First-principles data

When alpha-trigermanium tetranitride (+2% biaxial strain parallel to (10-10)) is calculated with DFT-PBEsol (remark: doubtful), the directionally averaged hole effective mass (harmonic mean) is 1.420 m_0.